DFT results

With r²SCAN, we obtain for AgCl [F-43m] an ε(0) of 6.1. Experiment gives AgCl (Fm-3m) a static permittivity of 12.3 (at 2 MHz).